Simulation summary

We ran HSE (25% exact exchange, 33% in cubic BN) defect energies in mass action on beryllium-doped BP with a dopant concentration of 10^19 cm⁻³, grown at 1100 °C and anion share 0.5 and found that its log10 of the holes per cm³ is 18.73 and its supersaturation is 0.123 eV.
We ran VASP (PBEsol) on 4H-SiC, doped with 10^20.15 cm⁻³ Al, grown at 2100 °C with anion share 1 and found that its log10 of the holes per cm³ is 19.66, its log10 of the compensating charge per cm³ is 16.02 and its supersaturation is -0.472 eV.
When niobium-doped WS2 with a dopant concentration of 10^20.5 cm⁻³, grown at 1100 °C and anion share 0.88 is calculated with HSE06 defect energies with mass action, the log10 of the holes per cm³ is 20.50, the log10 of the solubility per cm³ is 20.70 and the supersaturation is -0.146 eV.
When beryllium-doped GaSb with a dopant concentration of 10^16.5 cm⁻³, grown at 700 °C and anion share 0.5 is calculated with VASP (PBEsol), the log10 of the holes per cm³ is 19.55, the log10 of the solubility per cm³ is 20.40 and the supersaturation is -0.996 eV.
We ran VASP (PBEsol) on diamond (C) synthesized at 1700 °C with beryllium doping at a level of 10^19.05 cm⁻³ and found that its log10 of the holes per cm³ is 12.75, its log10 of the solubility per cm³ is 12.49 and its supersaturation is 3.15 eV.
We ran VASP (PBEsol) on a crystal of GaSe grown under hydrogen at 10^−2.5 bar, anion share 0.84 and a temperature of 900 °C, with cadmium doping of 10^17.56 per cm³ and found that its log10 of the holes per cm³ is 17.11, its log10 of the compensating charge per cm³ is 17.28 and its supersaturation is -0.301 eV.
When a 4H-SiC crystal grown in hydrogen (10^−1 bar, 2200 °C, anion share 1) with Al incorporated at 10^20.4 cm⁻³ and then heat-treated at 1200 °C is calculated with HSE06 defect energies in mass action (remark: hydrogen from H2 or its compound with the anion, whichever gives it the lower chemical potential), the log10 of the holes per cm³ is 19.55, the log10 of the solubility per cm³ is 20.30 and the supersaturation is 0.0991 eV.
We ran HSE (33% exact exchange) defect energies in mass action on CdTe, doped with 10^19.5 cm⁻³ Cu and 10^19 cm⁻³ S, grown at 800 °C with anion share 1 and found that its log10 of the holes per cm³ is 18.80, its log10 of the compensating charge per cm³ is 18.1 and its supersaturation is -0.192 eV.